Simulation summary

SnPS3 in R-3 (-3% uniaxial strain along [11-20]) was studied in DD-r²SCANH (remark: doubtful: the cells may differ in a second way, such as a distortion that only some of them made, so their differences needn't come from the stated change), where its calculated VBM–CBM gap equals 2.15 eV.
Within MACE-MPA-0 (machine-learned potential), SiO2 in P21/c (+0.75% biaxial strain in the (100) plane) is found to have an elastic strain energy of 0.355 meV per atom and a mean in-plane stress (negative in compression) of 0.477 GPa.
LuInTa2O8 in Cm was studied in SevenNet-0 (machine-learned potential), where its volume per atom equals 14.8 Å³ per atom.
InSiTe3 in P-31m (-2.4% strain applied along the [1-100] axis) was studied in r²SCAN+D3(BJ), where its elastic strain energy equals 4.357 meV per atom and its σ (uniaxial, tension positive) equals -1.910 GPa.